DFT results

compound	system	theory	remark	result
thermal ALD of Ru on Ru(0001) from [RuCl2(CO)3]2, then SiH4	doses: 10 Pa for 2 s then 100 Pa for 10 s, with 5 s purges	a mean-field microkinetic model on r²SCAN+rVV10//rev-vdW-DF2 (worse than guessing on published processes)	this model missed its lab check; the model has no sink for the precursor's carbon, so any that stays limits growth; some by-products' volatility is assumed; self-limited growth; the outcome rests on a by-product's vapour pressure, which is very unsure	net GPC (Ru, 400 °C) 25 atoms/nm²
thermal ALD of RuSi on Ru/Si-terminated CsCl-type RuSi(110) from Ru(dmbd)(CO)3, then SiH3CH3	doses: 10 Pa for 2 s then 100 Pa for 10 s, with 5 s purges, dmbd: 2,3-dimethylbutadiene	a mean-field microkinetic model on rev-vdW-DF2 (worse than guessing on published processes)	this model missed its lab check; growth from the precursor alone may be false; the model has no sink for the precursor's carbon, so any that stays limits growth; no growth of RuSi, with solid C favoured; that may be false, as this functional puts deposition too far uphill	net GPC (Ru, 100 °C) 0.00 atoms/nm²; net GPC (Si, 100 °C) 0.00 atoms/nm²